Simulation summary

crystal	space group	case	expt.	method	remark	result
NiBe6	R-3	spin-orbit: if heavy	-	isotropic Eliashberg theory in r²SCAN	-	superconducting transition temperature from isotropic Eliashberg theory 2.8 K
Ta₂Ti₂C₃O	R3̄m, #166	spin-orbit: if heavy	-	Eliashberg theory (on r²SCAN's linear response, with PBEsol's spin-orbit correction)	-	superconducting transition temperature from isotropic Eliashberg theory 6.8 K; anisotropic Eliashberg Tc with the r2SCAN functional (incl. SOC correction, if any) 7.3 K; electron-phonon coupling parameter λ_el-ph 0.68; ω_log (r2SCAN, with any SOC correction) 27.3 meV; γ (r2SCAN, with SOC correction if any) 12.16 mJ/(mol K²); intrinsic London penetration depth from r²SCAN, with any correction for spin-orbit coupling 45 nm
V₃Ta₂Ge	R3̄m, #166	-	-	isotropic Eliashberg theory in r²SCAN	-	superconducting transition temperature from isotropic Eliashberg theory 4.8 K
Zr₆ON₂	Pnnm, #58	-	-	isotropic Eliashberg theory in PBEsol	-	superconducting transition temperature from isotropic Eliashberg theory 2.9 K
Ti₄ScN₅	R3̄m, #166	-	-	isotropic Eliashberg theory in r²SCAN	-	superconducting transition temperature from isotropic Eliashberg theory 8.5 K
Heusler SnPd₂Dy	-	-	-	isotropic Eliashberg theory in r²SCAN	-	superconducting transition temperature from isotropic Eliashberg theory 5.7 K
ReMo₂	P3̄m1, #164	spin-orbit: if heavy	ReMo2 (phase not stated): superconducting temperature 10.8 K	Eliashberg theory (on r²SCAN's linear response, with PBEsol's spin-orbit correction)	-	superconducting transition temperature from isotropic Eliashberg theory 13.7 K; anisotropic Eliashberg Tc with the r2SCAN functional (incl. SOC correction, if any) 14.1 K; electron-phonon coupling parameter λ_el-ph 1.07; ω_log (r2SCAN, with any SOC correction) 17.5 meV; γ (r2SCAN, with SOC correction if any) 11.85 mJ/(mol K²); intrinsic London penetration depth from r²SCAN, with any correction for spin-orbit coupling 33 nm
InZn₂Ti	P4/mmm, #123	-	-	isotropic Eliashberg theory in r²SCAN	-	superconducting transition temperature from isotropic Eliashberg theory 0.0 K
ZrScC₂	R3̄m, #166	spin-orbit: if heavy	-	isotropic Eliashberg theory in r²SCAN	-	superconducting transition temperature from isotropic Eliashberg theory 1.8 K
scandium monoboride	R3̄m, #166	spin-orbit: if heavy	-	isotropic Eliashberg theory in r²SCAN	-	superconducting transition temperature from isotropic Eliashberg theory 0.0 K
Nb₂Ti₂AlN₅	I4/mmm, #139	spin-orbit: if heavy	-	isotropic Eliashberg theory in r²SCAN	-	superconducting transition temperature from isotropic Eliashberg theory 16.7 K
LiSc2O3	C2/m	spin-orbit: if heavy	-	isotropic Eliashberg theory in r²SCAN	-	superconducting transition temperature from isotropic Eliashberg theory 12.7 K
ThNd₃	R3̄m, #166	-	-	isotropic Eliashberg theory in r²SCAN	-	superconducting transition temperature from isotropic Eliashberg theory 6.1 K
HfTeS	P3̄m1, #164	-	-	isotropic Eliashberg theory in PBEsol	relaxed again to a volume 9% smaller than its try's	superconducting transition temperature from isotropic Eliashberg theory 0.0 K
Sc2MoTc3	P63/mmc	-	-	isotropic Eliashberg theory in r²SCAN	-	superconducting transition temperature from isotropic Eliashberg theory 4.5 K
NbTe₃	Cmcm, #63	spin-orbit: if heavy	-	Eliashberg theory (on r²SCAN's linear response, with PBEsol's spin-orbit correction)	-	superconducting transition temperature from isotropic Eliashberg theory 0.6 K; anisotropic Eliashberg Tc with the r2SCAN functional (incl. SOC correction, if any) 0.7 K; electron-phonon coupling parameter λ_el-ph 0.48; ω_log (r2SCAN, with any SOC correction) 11.3 meV; γ (r2SCAN, with SOC correction if any) 5.96 mJ/(mol K²); intrinsic London penetration depth from r²SCAN, with any correction for spin-orbit coupling 85 nm
Zn₂Mg₃Ba	P6/mmm, #191	spin-orbit: if heavy	-	isotropic Eliashberg theory in r²SCAN	-	superconducting transition temperature from isotropic Eliashberg theory 1.1 K
NaC₆	R3m, #160	spin-orbit: if heavy	-	isotropic Eliashberg theory in r²SCAN	-	superconducting transition temperature from isotropic Eliashberg theory 32.2 K
Pd₃NiSi₄	P2₁/m, #11	-	-	isotropic Eliashberg theory in r²SCAN	-	superconducting transition temperature from isotropic Eliashberg theory 0.0 K
TiNb4	I4/m	-	-	isotropic Eliashberg theory in r²SCAN	-	superconducting transition temperature from isotropic Eliashberg theory 19.1 K
TlZn₁₀Hg	I4₁/amd, #141	-	-	isotropic Eliashberg theory in r²SCAN	-	superconducting transition temperature from isotropic Eliashberg theory 0.7 K
Tb6IrSe5	C2/m	-	-	isotropic Eliashberg theory in r²SCAN	-	superconducting transition temperature from isotropic Eliashberg theory 0.9 K
GaMg₆Si₂	P3̄m1, #164	spin-orbit: if heavy	-	isotropic Eliashberg theory in r²SCAN	-	superconducting transition temperature from isotropic Eliashberg theory 0.0 K
TcMo₂W	Fm3̄m, #225	spin-orbit: if heavy	-	Eliashberg theory (on r²SCAN's linear response, with PBEsol's spin-orbit correction)	-	superconducting transition temperature from isotropic Eliashberg theory 18.9 K; anisotropic Eliashberg Tc with the r2SCAN functional (incl. SOC correction, if any) 20.0 K; electron-phonon coupling parameter λ_el-ph 1.28; ω_log (r2SCAN, with any SOC correction) 18.1 meV; γ (r2SCAN, with SOC correction if any) 21.80 mJ/(mol K²); intrinsic London penetration depth from r²SCAN, with any correction for spin-orbit coupling 37 nm